Zn₁₁P₆S₂ [I4̄3m], (100) surface plane / r²SCAN+rVV10 / E_vac − E_VBM: 5.36 eV